Computed values

## monoclinic wolframite ScNbO4, (110) surface, 7.3 Å thick film
HSE06 hybrid DFT results
average nearest-neighbor distance ⟨dNN⟩: 1.867 angstrom
height difference between the highest and lowest nuclei in the film: 6.191 angstrom
minimum distance between any two atoms: 1.829 angstrom

## V2MoFe (Fm-3m), (110) surface, 6.2 Å film
r2SCAN meta-GGA results
average nearest-neighbor distance ⟨dNN⟩: 2.481 angstrom
height difference between the highest and lowest nuclei in the film: 4.193 angstrom
minimum distance between any two atoms: 2.429 angstrom

## MoCr8 (I4/mmm), (101) surface, 5.4 Å thick film
r2SCAN meta-GGA results
average nearest-neighbor distance ⟨dNN⟩: 2.239 angstrom
height difference between the highest and lowest nuclei in the film: 4.207 angstrom
minimum distance between any two atoms: 2.166 angstrom

## FeCo4Ni3 (R3m), (11-20) surface, 3.7 Å thick film
DFT (PBEsol) results
average nearest-neighbor distance ⟨dNN⟩: 2.313 angstrom
height difference between the highest and lowest nuclei in the film: 2.350 angstrom
minimum distance between any two atoms: 2.219 angstrom

## Zr5NiZn4 (P4/mmm), (110) surface, 9.2 Å thick film
r2SCAN meta-GGA results
average nearest-neighbor distance ⟨dNN⟩: 2.744 angstrom
height difference between the highest and lowest nuclei in the film: 7.237 angstrom
minimum distance between any two atoms: 2.486 angstrom

## Pb2CdSe3 (P-3m1), (10-10) surface, 10.9 Å thick film
HSE06 hybrid DFT results
average nearest-neighbor distance ⟨dNN⟩: 2.805 angstrom
height difference between the highest and lowest nuclei in the film: 9.613 angstrom
minimum distance between any two atoms: 2.663 angstrom

## YScAuAg (P4mm), (110) surface, 9.7 Å thick film
r2SCAN meta-GGA results
average nearest-neighbor distance ⟨dNN⟩: 2.857 angstrom
height difference between the highest and lowest nuclei in the film: 7.638 angstrom
minimum distance between any two atoms: 2.760 angstrom

## ScPtNiGa (P6_3mc), (10-10) surface, 10.8 Å thick film
r2SCAN meta-GGA results
average nearest-neighbor distance ⟨dNN⟩: 2.512 angstrom
height difference between the highest and lowest nuclei in the film: 9.407 angstrom
minimum distance between any two atoms: 2.382 angstrom

## Pt3Ni (R-3m), (11-20) surface, 5.4 Å film
r2SCAN meta-GGA results
average nearest-neighbor distance ⟨dNN⟩: 2.544 angstrom
height difference between the highest and lowest nuclei in the film: 3.969 angstrom
minimum distance between any two atoms: 2.491 angstrom

## CrGe2 (Pnma), (001) surface, 16.3 Å film
DFT (PBEsol) results
average nearest-neighbor distance ⟨dNN⟩: 2.479 angstrom
height difference between the highest and lowest nuclei in the film: 14.78 angstrom
minimum distance between any two atoms: 2.436 angstrom

## Zr5TiZn6 (Cmmm), (010) surface, 20.7 Å thick film
r2SCAN meta-GGA results
average nearest-neighbor distance ⟨dNN⟩: 2.801 angstrom
height difference between the highest and lowest nuclei in the film: 18.73 angstrom
minimum distance between any two atoms: 2.744 angstrom

## InGa3N3As (Cm), (010) surface, 7.0 Å film
r2SCAN meta-GGA results
average nearest-neighbor distance ⟨dNN⟩: 1.985 angstrom
height difference between the highest and lowest nuclei in the film: 6.956 angstrom
minimum distance between any two atoms: 1.854 angstrom

## Ti4Ir3 (P6_3/m), (10-10) surface, 12.9 Å thick film
r2SCAN meta-GGA results
average nearest-neighbor distance ⟨dNN⟩: 2.535 angstrom
height difference between the highest and lowest nuclei in the film: 12.38 angstrom
minimum distance between any two atoms: 2.449 angstrom

## Sr3InAlSi2 (Imm2), (100) surface, 8.5 Å film
r2SCAN meta-GGA results
average nearest-neighbor distance ⟨dNN⟩: 2.862 angstrom
height difference between the highest and lowest nuclei in the film: 8.097 angstrom
minimum distance between any two atoms: 2.374 angstrom

## La2Ni2In (P4/mbm), (100) surface, 11.3 Å thick film
r2SCAN meta-GGA results
average nearest-neighbor distance ⟨dNN⟩: 2.692 angstrom
height difference between the highest and lowest nuclei in the film: 10.29 angstrom
minimum distance between any two atoms: 2.426 angstrom

## CaWO4 (P2/c), (010) surface, 5.8 Å thick film
HSE06 hybrid DFT results
average nearest-neighbor distance ⟨dNN⟩: 1.865 angstrom
height difference between the highest and lowest nuclei in the film: 4.625 angstrom
minimum distance between any two atoms: 1.747 angstrom

## TaAsTe (Immm), (100) surface, 7.1 Å thick film
r2SCAN meta-GGA results
average nearest-neighbor distance ⟨dNN⟩: 2.646 angstrom
height difference between the highest and lowest nuclei in the film: 6.177 angstrom
minimum distance between any two atoms: 2.358 angstrom

## Sc3Au2Cu (P4/mmm), (101) surface, 12.6 Å film
r2SCAN meta-GGA results
average nearest-neighbor distance ⟨dNN⟩: 2.776 angstrom
height difference between the highest and lowest nuclei in the film: 11.56 angstrom
minimum distance between any two atoms: 2.671 angstrom

## Sc3GaN4 (C2/m), (010) surface, 7.8 Å thick film
HSE06 hybrid DFT results
average nearest-neighbor distance ⟨dNN⟩: 2.055 angstrom
height difference between the highest and lowest nuclei in the film: 6.181 angstrom
minimum distance between any two atoms: 1.926 angstrom

## BaZnGe3 (I4mm), (100) surface, 9.4 Å thick film
r2SCAN meta-GGA results
average nearest-neighbor distance ⟨dNN⟩: 2.737 angstrom
height difference between the highest and lowest nuclei in the film: 7.215 angstrom
minimum distance between any two atoms: 2.553 angstrom

## MoPt2Cu (P4/mmm), (110) surface, 7.8 Å film
r2SCAN meta-GGA results
average nearest-neighbor distance ⟨dNN⟩: 2.630 angstrom
height difference between the highest and lowest nuclei in the film: 5.826 angstrom
minimum distance between any two atoms: 2.587 angstrom

## Ti2NbCN2 (I4mm), (110) surface, 10.7 Å thick film
r2SCAN meta-GGA results
average nearest-neighbor distance ⟨dNN⟩: 2.082 angstrom
height difference between the highest and lowest nuclei in the film: 8.878 angstrom
minimum distance between any two atoms: 2.001 angstrom

## Ta2NbP3 (R32), (10-10) surface, 4.9 Å thick film
r2SCAN meta-GGA results
average nearest-neighbor distance ⟨dNN⟩: 2.482 angstrom
height difference between the highest and lowest nuclei in the film: 3.759 angstrom
minimum distance between any two atoms: 2.465 angstrom

## CuGa2Te4, (101) thin film, ca. 10 Å thick, in the ordered crystal's own setting, outermost Te sites occupied by S
DFT (PBEsol) results
average nearest-neighbor distance ⟨dNN⟩: 2.419 angstrom
out-of-plane distance between the outermost atoms: 8.615 angstrom
substituent–host nearest-neighbor distance in the film: 2.163 angstrom

## Co3PdNi (Cmcm), (001) surface, 4.0 Å thick film
DFT (PBEsol) results
average nearest-neighbor distance ⟨dNN⟩: 2.380 angstrom
height difference between the highest and lowest nuclei in the film: 2.268 angstrom
minimum distance between any two atoms: 2.326 angstrom

## Mg5Bi, (10-10) thin film, ~8 Å slab cut parallel to {11-20} of the hexagonal parent structure, with Cd occupying the outermost Mg sites
DFT (PBEsol) results
average nearest-neighbor distance ⟨dNN⟩: 2.958 angstrom
out-of-plane distance between the outermost atoms: 6.858 angstrom
substituent–host nearest-neighbor distance in the film: 2.865 angstrom

## Fe3Al2 (Fdd2), (010) surface, 6.1 Å thick film
DFT (PBEsol) results
average nearest-neighbor distance ⟨dNN⟩: 2.363 angstrom
height difference between the highest and lowest nuclei in the film: 5.220 angstrom
minimum distance between any two atoms: 2.236 angstrom

## Ba3Ni2O6 (I4/mmm), (101) surface, 7.6 Å film
r2SCAN meta-GGA results
average nearest-neighbor distance ⟨dNN⟩: 2.119 angstrom
height difference between the highest and lowest nuclei in the film: 7.175 angstrom
minimum distance between any two atoms: 1.803 angstrom

## Fe6PtPdNi2 (P4mm), (110) surface, 5.6 Å film
r2SCAN meta-GGA results
average nearest-neighbor distance ⟨dNN⟩: 2.466 angstrom
height difference between the highest and lowest nuclei in the film: 3.985 angstrom
minimum distance between any two atoms: 2.359 angstrom

## TiIn3 (I4/mmm), (100) surface, 4.2 Å thick film
r2SCAN meta-GGA results
average nearest-neighbor distance ⟨dNN⟩: 2.912 angstrom
height difference between the highest and lowest nuclei in the film: 2.674 angstrom
minimum distance between any two atoms: 2.833 angstrom

## Pd3Au (I4/mmm), (100) surface, 3.9 Å thick film
r2SCAN meta-GGA results
average nearest-neighbor distance ⟨dNN⟩: 2.752 angstrom
height difference between the highest and lowest nuclei in the film: 2.125 angstrom
minimum distance between any two atoms: 2.740 angstrom

## MgZrIrIn (F-43m), (110) surface, 4.6 Å thick film
r2SCAN meta-GGA results
average nearest-neighbor distance ⟨dNN⟩: 2.758 angstrom
height difference between the highest and lowest nuclei in the film: 4.412 angstrom
minimum distance between any two atoms: 2.643 angstrom